Simulation summary

At the r²SCAN+rVV10//rev-vdW-DF2 level, the reaction CH3C(O)2CHC(CH3)O* + O* → CH3C(O)2CHC(CH2)O* + OH* on the Mo(110) surface (remark: the same calculation in rev-vdW-DF2 missed its lab check; the barrier may be too low, as DFT didn't follow the whole path) shows an activation energy E_a (reference: reactants adsorbed separately) of 1.31 eV.
According to r²SCAN+rVV10//rev-vdW-DF2, the Langmuir–Hinshelwood step cyclo[C(CHC)CH(O)CHCHCHCH](a) + O(a) → cyclo[C(CHC)CH(O)CCHCHCH](a) + OH(a) over Ru(10-15) (remark: the same calculation in rev-vdW-DF2 missed its lab check) has an activation energy E_a (reference: reactants adsorbed separately) of 1.97 eV.